{"compound": "amorphous InGaZnO4 with a low mass density of 4.75 g cm⁻³", "system": "Zn atom (bonded to 4 O at 1.89 to 2.11 Å), defect-free, melt-quenched sample 4", "method": "HSE06 on r2SCAN geometries", "remark": "such values missed their lab check; a learned potential made the glass", "⁶⁷Zn quadrupole coupling C_Q (eQV_zz/h) [MHz]": -32.6}
{"compound": "amorphous indium-zinc oxide (1:1 In:Zn)", "system": "Zn atom (neighbours O at 1.96, 1.97, 2.03, 2.09 and 2.35 Å; nearest metal Zn at 2.95 Å; 2.41 Å from the defect) at interstitial H (charge +1; as a hydroxyl; nearest metals Zn at 2.2 Å, Zn at 2.4 Å, Zn at 2.5 Å, In at 2.6 Å and In at 2.7 Å)", "method": "DFT-r2SCAN", "remark": "such values missed their lab check; a learned potential made the glass; includes a lasting rearrangement of the glass", "⁶⁷Zn quadrupole coupling C_Q (eQV_zz/h) [MHz]": 24.8, "electric-field-gradient (EFG) asymmetry η": 0.36}